Simulation summary

According to r2SCAN, intrinsic part, bands filled at 300 K, the sodium platinum antimonide Na₂Pt₃Sb in No. 194 has a spin Hall conductivity in r2SCAN of 267 ħ/e S/cm and a spin Hall conductivity in r2SCAN with the spin along its own flow of 299 ħ/e S/cm. At the r2SCAN, intrinsic part, bands filled at 300 K level, intermetallic Nb₃Cu in No. 223 (remark: without its moments) shows a spin Hall conductivity in r2SCAN of -274 ħ/e S/cm and a spin Hall conductivity in r2SCAN with the spin along its own flow of 0 ħ/e S/cm. At the r2SCAN, intrinsic part, bands filled at 300 K level, BaPd3Au2 in P6/mmm shows a spin Hall conductivity in r2SCAN of 166 ħ/e S/cm and a spin Hall conductivity in r2SCAN with the spin along its own flow of 42 ħ/e S/cm. At the r2SCAN, intrinsic part, bands filled at 300 K level, the protactinium germanide Pa₃Ge in No. 221 shows a spin Hall conductivity in r2SCAN of 93 ħ/e S/cm and a spin Hall conductivity in r2SCAN with the spin along its own flow of 0 ħ/e S/cm.